At the r2SCAN+rVV10 on rescaled rev-vdW-DF2 geometries level, the I_Rh defect 2.2 Å below the Rh(111) surface (remark: the same calculation in rev-vdW-DF2 missed its lab check on pure metals; the slab may have a lower magnetic state) shows a ΔE for host + HI(g) → host with I replacing one Rh + ½ H₂(g) + Rh(s) of 2.34 eV and an E_seg (vs. equivalent site 4.3 Å deep, negative when this site is preferred) of -0.14 eV. At the r2SCAN meta-GGA level, an O atom (bonded to 2 In, 1 Ga and 1 Zn; 3.11 Å from the defect) at an O vacancy holding one H (charge +1; as H on metal; the missing O was bonded to 1 In and 3 Ga; nearest metals Ga at 2.0 Å, Ga at 2.3 Å, Ga at 2.4 Å, In at 2.5 Å and Ga at 3.7 Å) in amorphous InGaZnO4 (remark: not checked against measurements; a learned potential made the glass; without the cell's charged background, about 0.2 eV higher per unit of positive charge; with the core hole its sign may differ) shows an initial-state oxygen 1s core-electron binding energy minus its mean value in the film without defects of 0.26 eV and an O 1s binding energy shift without final-state effects, relative to the same atom in the absence of the defect of 0.14 eV. At the TASK on r2SCAN geometries level, GaN (P63mc) with S on 2.08% of the N sites (9.2×10²⁰ cm⁻³) (periodic array of neutral dopants, at the undoped r2SCAN lattice, no spin-orbit coupling) (remark: the same calculation in HSE06 missed its lab check) shows an optical effective mass along the c axis (undoped host, rigid bands, same electron concentration) of 0.374 m₀ and a rigid-band optical mass m*_opt perpendicular to c of the undoped crystal at matched electron density of 0.425 m₀. At the ωB97M-V//ωB97X-D3(BJ) level, the gas-phase dissociative ionization e⁻ + Pt(MeCp)Me → PtMe⁺ + MeCp + 2 e⁻ (remark: not checked against measurements; a ground state's spin is unsure; spin-contaminated; lacks the spin-orbit correction) shows an Eth (thermochemical, 0 K) of 11.18 eV. At the rev-vdW-DF2//r2SCAN+rVV10 level, the etch step (*Si)3SiH + F2(g) → (*Si)3SiF + HF(g) (F2 replacing H) on Si(111) with every top Si atom bearing a single H (1.15 nm² surface cell) (remark: r2SCAN+rVV10 missed its lab check on barriers; a lower path may exist; no saddle was found) shows a maximum energy climb along the path through desorption, from any state to a later one of 0.12 eV. At the ωB97M-V//r2SCAN+rVV10 level, InMe2(OiPr) adsorbed on α-cristobalite SiO2(101) with 4.9 single silanols per nm² (undissociated, 0.61 molecules/nm²) (remark: the same calculation in r2SCAN+rVV10 missed its lab check; counts from the monomer, though the vapour can be largely dimers; at best metastable, as a reacted form is lower in r2SCAN+rVV10) shows an adsorption energy (negative if bound) of -1.64 eV. At the rev-vdW-DF2 level, an ordered monolayer of the carboxylic acid C3H6O2 (R-COOH → RCOO* + ½ H2, R = ethyl) on bare Cu(111) surface (4.55 molecules per square nanometre, with 1 in the computational cell) shows an average number of bonds formed with the substrate of 2 per molecule and an average O–Cu bond length (molecule–surface) of 2.00 angstrom. According to ωB97M-V//r2SCAN+rVV10, the reaction Zr(HCOO)2* + 2 F* → Zr vacancy + ZrF2(HCOO)2(g) at a top Zr atom (originally bonded to already come out onto the surface, 6.4 Å from its site, and has 6 F) on fluorinated (1̄11) surface of monoclinic ZrO₂ with 18.0 F atoms per nm² (surface: rebuilt, cell area: 1.33 nm²) (remark: not checked against measurements; includes a rearrangement of the surface; the surface has many rebuilt forms, and lower ones may exist; the surface is metastable, as it has a lower form) has an E_des of the etch product of 3.80 eV. According to r2SCAN meta-GGA, an O atom (neighbours In at 2.01 Å (which has 5 O), In at 2.05 Å (5 O), In at 2.25 Å (5 O); 2.59 Å from the defect) at an O vacancy (charge +1; the missing O was bonded to 3 In and 1 Ga; nearest metals Ga at 1.9 Å, In at 2.3 Å, In at 2.6 Å, In at 2.6 Å and Ga at 3.2 Å) in amorphous In-Ga-Zn oxide (In:Ga:Zn = 1:4:1) (remark: not checked against measurements; a learned potential made the glass; this form is never the stable one in HSE06) has a ¹⁷O a_iso of -41.8 MHz, a smallest-magnitude principal value of the ¹⁷O hyperfine tensor of -30.2 MHz, a ¹⁷O hyperfine principal value (intermediate in magnitude) of -30.9 MHz and a principal ¹⁷O HFCC (largest in magnitude) of -64.4 MHz. At the transition-state theory on ωB97M(2)//PBE0-D3(BJ) level, the gas-phase reaction GaH2(NHMe) → GaH3 + HN=CH2 (remark: not checked against measurements) shows a log10 of the first-order rate coefficient at the high-pressure limit, in s⁻¹, at 200 °C of -5.5, a log10 of the first-order rate coefficient at the high-pressure limit, in s⁻¹, at 300 °C of -2.3 and a log10 of the first-order rate coefficient at the high-pressure limit, in s⁻¹, at 400 °C of 0.0. According to ωB97M-V//PBE0-D3(BJ), the gas-phase reaction SbH2(tBu) → SbH + isobutane (remark: not checked against measurements; the products need a change of spin) has a Δ‡H at 298 K (one step) of 180.2 kJ/mol, a Gibbs activation energy of the one-step reaction at 298 K and 1 bar of 179 kJ/mol, a Gibbs activation energy of the one-step reaction at 500 K and 1 bar of 178 kJ/mol and a Gibbs activation energy of the one-step reaction at 700 K and 1 bar of 177 kJ/mol. According to HSE06 on r2SCAN geometries, Ge (Fd-3m) doped with 1.56 at.% substitutional P (6.8×10²⁰ cm⁻³) (non-SOC calculation, ordered array of neutral impurities, host at its undoped r2SCAN lattice constants, conduction band edge defined at L) (remark: not checked against measurements; the sampled k-points may miss some valleys) has a penetration of the Fermi level into the conduction band of the impurity-free host with as many electrons in a uniform positive background of 0.406 eV.